Calculated properties

Crystal & System & Theory & Outward normal displacement of Mo at t = 160.99 fs [Å] & Outward normal displacement of Mo at t = 207.7 fs [Å] \\
\hline
initially bare Mo(100), then modified (added S: 1.3 per nm²) & recoil ejection of Mo from the surface, kick along the outward normal to the Mo atom, which has 9 Mo-Mo and 1 Mo-S bonds to the surface and lies 1.42 Å below the highest atom, 0.79 nm² cell at 0 K, one trajectory after a recoil of 7.485 eV & r²SCAN molecular dynamics & 3.54 & 4.02 \\